DFT results

Calculations on BaPd₂BiAs (space group P2₁/m, monoclinic) with r²SCAN yield a shear modulus of 21.7 GPa, a Young's modulus of 59.1 GPa, a Poisson ratio of 0.36, a density of 8.80 g/cm³, a hydrostatic bulk modulus of 71.1 GPa and a universal anisotropy index of 1.3.